First-principles data

compound & space group & theory & result \\
\hline
ZrAgHg & Pnma & r2SCAN meta-GGA & net magnetic moment 0.00 μB per atom \\
(001) K1 O6 Rh3 surface & Cmcm & r2SCAN meta-GGA & surface energy 0.34 J/m² \\
Ag1 B1 Hg2 S4 & Pmn2$_{1}$ & an optimally tuned hybrid (PBE-based, with a spin-orbit correction) & calculated excess of the least direct gap over the band gap, by the optimally tuned hybrid 0.00 eV \\
Ca2Pd2Sb & Immm & r2SCAN meta-GGA & shear modulus 30 GPa; Young's modulus 80 GPa \\
O9 Sc2 V6 & C2/m & HSE06 hybrid DFT & calculated least direct gap 2.57 eV; density 5.00 g/cm³; energy above competing phases 29 meV/atom \\
O4 Ti1 Tl4 & I-4 & HSE06 hybrid DFT & calculated band gap 2.46 eV \\
double perovskite Ba$_{2}$MgWO$_{6}$ & Fm-3m & HSE06 hybrid DFT & calculated least direct gap 4.47 eV; density 7.23 g/cm³; energy above competing phases -44 meV/atom \\
Cu1 Nd3 O6 & P2/m & r2SCAN meta-GGA & volume 14.1 Å³ per atom \\